First-principles data

Calculations on ordered AlGaTe0.5S0.5Se2 (Pm) with HSE06+D3(BJ) yield a calculated band gap of 1.46 eV.